Compound & Space group & Case & Functional & Remark & Electron effective mass m* [mₑ] \\
\hline
ordered In₀.₃₇₅Ga₀.₆₂₅Se₀.₅S₀.₅ & Pm & - & r²SCAN+D3(BJ) & - & 0.21 \\
boron monoselenide (BSe) & Fmm2 & 2D form, 4L & HSE06+D3 & doubtful & 0.30 \\